First-principles data

Cd2TeSe (I-42d) | r2SCAN+rVV10 | ρ_calc 5.71 g/cm^3 | formation energy with respect to competing phases 7 meV atom⁻¹ | energy of cohesion 2.57 eV/atom